First-principles data

Q: What does r²SCAN+rVV10 give for InGeTe [R-3m]?
A: The ρ_calc is 5.61 g/cc, the energy above the convex hull of competing phases is 38 meV atom⁻¹, the atomization energy per atom is 3.32 eV/atom and the total DOS at the Fermi energy is 0.01 per eV per atom.

Q: What does r²SCAN+rVV10 give for FeRbSe2 [C2/c]?
A: The maximum eigenvalue of the hole effective-mass tensor is 4.74 m_0, the splitting between the top two valence bands at the VBM is 0.37 eV, the minimum interband spacing to the next-higher band over near-edge electron states is 0.03 eV and the closest approach in energy of the top valence band to the next lower band around the VBM is 0.25 eV.

Task: estimate the r²SCAN+U result for double perovskite MoCoBa2O6.
Answer: E_form -2.50 eV/atom

Task: estimate the r²SCAN+D4 result for Si2OI2 [C2/m].
Answer: ρ_calc 3.62 g/cc and energy above the convex hull of competing phases 176 meV atom⁻¹

Q: What does r²SCAN+rVV10 give for KRbP3 [Fmmm]?
A: The E_form is -0.56 eV/atom.

Task: estimate the r²SCAN result for SbBO3 [Cc] (remark: without LO-TO splitting).
Answer: ω_max(Γ) 1330 cm-1

Task: estimate the r²SCAN result for MoHf2Li10N8 [C2/m] (remark: or more).
Answer: effective electron mass m_n* in the direction of largest mass 50 m_0 and maximum eigenvalue of the hole effective-mass tensor 50 m_0

Q: What does phonons alone in r²SCAN, at 300 K give for MgLi2Si [Fm-3m]?
A: The electron MFP at room temperature from r²SCAN is 11.3 nm.